DFT results

At the BEEF-vdW on rescaled rev-vdW-DF2 geometries level, a substitutional I atom in the top layer of Cu(111) (structural relaxation displaces iodine from the site) (remark: the same calculation in rev-vdW-DF2 missed its lab check on pure metals) shows an incorporation energy of I in place of Cu (I supplied by gaseous HI minus ½ H2, displaced atom going to crystalline Cu) of -1.00 eV and a seg. energy (ref. like site at depth 4.1 Å, negative favors this site) of -3.47 eV. At the B2GP-PLYP-D3(BJ)//ωB97X-D3(BJ) level, gaseous ZrCp⁺ (triplet, cation of: (cyclopentadienyl)zirconium) (remark: the singlet is spin-contaminated, so the true gap is probably about twice this) shows a ΔE(triplet → singlet) excluding zero-point energy of 0.15 eV. According to PBEsol + dilute-defect thermodynamics, Ta_Si antisite paired with an Si interstitial in ditantalum silicide (Ta2Si) (space group I4/mcm, no. 140) (minimum-energy arrangement from the configurations searched) (remark: not checked against measurements) has an apparent defect formation energy at 300 °C, stoichiometric composition of 7.12 eV, an apparent activation energy of defect formation at 300 °C for a 0.2 at.% Si excess of 7.96 eV and an apparent activation energy of defect formation at 300 °C for a 0.2 at.% Ta excess of 6.02 eV. According to scalar-relativistic r²SCAN, a free pair of neutral silicon and chromium atoms (lowest state found, head-on (180° c.m. scattering), c.m. energies) (remark: not checked against measurements) has a closest-approach distance at 1000 eV of 0.4431 Å and a closest-approach distance at 3000 eV of 0.2914 Å. According to r²SCAN-D4/SMD//B3LYP-D4, the aqueous cleavage of the Si-O bond of Si(OSiH3)2(OH)-OSiH3 (a cluster model of SiO2) by acetic acid (3 further explicit waters, etchant at 1 mol/L, associative path) (remark: this method missed its lab check; in ωB97M-V/SMD it lies below a neighboring minimum, so is no barrier from that side) has a ΔG_TS1 vs. isolated reactants (Si–O bond making plus 2 H transfers, T = 25 °C) of 61.9 kJ/mol and a free energy of the hydrogen-transfer transition state TS2 with respect to the isolated reactants at 25 °C of 62.7 kJ/mol. According to HSE06 on r²SCAN geometries, a Zn atom (bonded to 4 O at 1.92 to 2.10 Å) in low-density a-InGaZnO4 model with ρ = 5.53 g·cm⁻³ (pristine, quenched model 4) (remark: such values missed their lab check; a learned potential made the glass; the sign means little, as η is near 1) has a ⁶⁷Zn NQCC (C_Q) of 22.1 MHz. At the CCSD(T)//ωB97X-D3(BJ) level, the gas-phase dipolar dissociation e⁻ + CF3CF2CH3 → C2F5⁻ + CH3⁺ + e⁻ (parent molecule: 1,1,1,2,2-pentafluoropropane) (remark: not checked against measurements) shows a thermochemical reaction threshold ΔE(0 K) of 12.16 eV. According to r²SCAN+rVV10, monoclinic P21/c HfO2 co-doped with La (12.5%) and Ta (12.5%) on the cation sublattice (zero external stress, random alloy modelled by one Hf24La4Ta4O64 SQS) (remark: not checked against measurements) has a mean optical dielectric constant of 4.74. According to r²SCAN+rVV10, single Li atom on suspended single-layer 1T-TiS2 with one V_S in the top face (at the site where it settles coming from above) has a Bader partial charge of lithium of 0.91 e, a μ_Li (Hirshfeld) of 0.00 μ_B, a net spin moment of 3 μ_B and a nearest-neighbor Li–S distance of 2.36 Å. At the r²SCAN ΔSCF on r²SCAN+rVV10 geometries level, a C atom (in C5H9O2; bonded to 3 H and C; one of 3 alike) of reacted tBuCOOH (split into C5H9O2 (on Ti) and H (on Ti)) on clean TiN(100) surface (θ = 0.86 nm⁻²) (remark: not checked against measurements; other products may be lower) shows an initial-state part of the C 1s shift (relative to C bonded to 3 H and C in gaseous tBuCOOH, after adding the adsorbate-free surface's work function) of -0.68 eV. At the r²SCAN-D4//ωB97X-D3(BJ) level, F⁻ production by DEA to gas-phase SeOF4 with SeOF3 as the neutral fragment (remark: not checked against measurements) shows a thermochemical reaction threshold ΔE(0 K) of -0.35 eV. At the r²SCAN + transition-state theory with a kT/h prefactor level, a Ga dangling bond with two As and one O back-bond near the Al2O3/cation-terminated In0.5Ga0.5As(001) interface (0.5 Å into the In0.5Ga0.5As from interface 2, the lower cation-terminated (001) face of In0.5Ga0.5As against Al2O3, total charge 0, reaction: Ga-H + H′2 → Ga-H′ + HH′) (remark: one path at one site in one model; the reactants have a lower arrangement; not checked against measurements) shows a base-10 logarithm of the zero-point-corrected forward rate in s⁻¹ at 125 °C of 10.0 and a base-10 logarithm of the zero-point-corrected forward rate in s⁻¹ at 400 °C of 11.4. According to HSE06 on r²SCAN geometries, an In atom (neighbours O at 2.09, 2.14, 2.15, 2.24 and 2.27 Å; nearest metal Zn at 2.83 Å; 2.19 Å from the defect) at an O vacancy (charge +1; the missing O was bonded to 1 In, 1 Ga and 2 Zn; nearest metals Zn at 1.8 Å, Ga at 1.9 Å, In at 2.2 Å, Zn at 2.4 Å and In at 3.4 Å) in a-InGaZnO (In:Ga:Zn = 1:1:2) (remark: not checked against measurements; a learned potential made the glass; it may ionize in a larger cell; this method's Ga and In couplings were 30 to 70% too small in two measured radicals; the isotropic part lacks core polarization; this form is never the stable one in HSE06) has an isotropic hyperfine constant A_iso of ¹¹⁵In of 224 MHz, a smallest-magnitude eigenvalue of the In-115 hyperfine matrix of 203 MHz, a ¹¹⁵In hyperfine interaction along the principal axis of second-strongest coupling of 205 MHz and a largest-magnitude eigenvalue of the In-115 hyperfine matrix of 264 MHz. At the PBE0-D3(BJ) level, gaseous Si(SiH3)(NMe2)3 shows a molecular dipole moment of 1.56 D, an E(HOMO) of -5.96 eV, a calculated H-L gap of 5.67 eV, a ZPE of 718.0 kJ/mol, a standard molar entropy at 298 K of 556 J/(mol K) and a harmonic ν̃ of the most intense IR band of 1017 cm-1. At the r2SCAN meta-GGA level, the vacancy–B complex (v_N–B_Ga) in gallium mononitride (GaN) (charge +3, atom: N with 1 B at 1.52 Å and 3 Ga at 2.03 to 2.06 Å, 1.5 Å from the defect) shows a QTAIM atomic charge of N in the ground state of -1.82 e and a shift in the QTAIM atomic charge of N from its value in the defect-free crystal of -0.21 e. According to r²SCAN+rVV10, SiH4/m-HfO2(-111) (clean surface) (undissociated, 0.76 molecules/nm²) (remark: at best metastable, as a reacted form is lower in r2SCAN+rVV10) has a shortest H-Hf bond length between adsorbate and surface of 2.03 Å, a shortest Si-O bond length between adsorbate and surface of 1.73 Å and a largest change in silicon-hydrogen bond length on adsorption of 0.169 Å. At the ωB97M-V//ωB97X-D3(BJ) level, dissociative electron ionisation of an isolated WO2I molecule giving neutral WO2, I⁺ and 2 outgoing electrons (remark: not checked against measurements; includes a large, rough spin-orbit shift; spin-contaminated) shows a thermochemical reaction threshold ΔE(0 K) of 13.66 eV. At the r²SCAN with semicore states level, a Zn atom (bonded to 4 O at 1.96 to 2.06 Å) in amorphous In-Zn oxide (In:Zn = 1:1) (defect-free, quenched sample 3) (remark: such values missed their lab check; a learned potential made the glass) shows a ⁶⁷Zn NQCC (C_Q) of 18.6 MHz. At the HSE06 (partly with r²SCAN force constants) + T-matrix and Boltzmann transport level, Cl on N's site in BN (space group F-43m) (charge +1, 1 unpaired electron, no free-carrier scattering, 1e20 defects/cm³) (remark: the same calculation in r2SCAN missed its lab check on dopants that give free carriers; the defect's scattering is probably a little low; leaves out scattering by the defect's spin or reorientation) shows a κ_lat at 300 K with the defect modeled as a pure force-constant perturbation of 579 W m-1 K-1. According to ωB97M-V//ωB97X-D3(BJ), the gas-phase dissociative electron attachment e⁻ + HNEtMe → NHEt⁻ + CH3 (parent molecule: ethylmethylamine) (remark: not checked against measurements) has a thermochemical reaction threshold ΔE(0 K) of 2.90 eV. At the r²SCAN+rVV10 level, polar orthorhombic (Pca21) ZrO2 with Y on 3.12% of the cation sites, Sc on 3.12% of the cation sites and compensating vacancies on 1.56% of the O sites (stress-free, one quasi-random Zr30YScO63 cell, lowest unconstrained path found for polarization reversal in 32 formula units) shows a transition-state cell volume normalized per cation site of 34.05 Å^3 and a calculated Eg (at the transition state) of 4.1 eV. According to HSE06 hybrid DFT, the H–H complex (H_i–H_i) in cuprite red copper oxide (lowest-energy configuration for each charge state) (remark: the supercell may bias an open shell's anisotropy; not checked against measurements) has a minimum dE_f/dε over defect orientations for biaxial tensile strain in the (001) plane, q = +1, EF at the VBM of -48 meV/%, a biaxial strain coefficient of the defect formation energy ((001) plane, tensile positive), highest value over all orientations, charge state +1, Fermi energy at the valence-band edge of -13 meV/%, a minimum ∂E_form/∂ε over orientations, uniaxial tension along [110] with lateral relaxation, charge state +1, Fermi level at Ev of -28 meV/% and a max. dE_f/dε over orientations (uniaxial stress ∥ [110], tensile ε > 0, q = +1, EF = E_VBM) of 10 meV/%. According to ωB97X-D3(BJ), the gas-phase ligand exchange Ta(CH3)3Cl2 + Al(CH3)3 → Ta(CH3)4Cl + Al(CH3)2Cl has a ΔS of reaction at 1 bar and 298 K of 20.7 J/(mol K) and a reaction zero-point energy change ΔE_ZPE of -0.6 kJ/mol. According to CCSD(T)//ωB97X-D3(BJ), the gas-phase dissociation CHFBr → CHF + Br (remark: not checked against measurements) has a bond dissociation energy at 0 K of 2.67 eV.